compound & method & specific interface energy γ$_i$ [J/m^2] \\
\hline
La$_5$Si$_3$/Si (111) interface, with segregated Zr & DFT (r2SCAN) & -0.13 \\
HfSi2 on AlGaSb2(110) & DFT (r2SCAN) & 0.79 \\
Mo$_2$C/c-BN (110) interface & DFT (r2SCAN) & 4.10 \\
Ti2Ga on AlGaN2(000-1) & DFT (r2SCAN) & -0.94 \\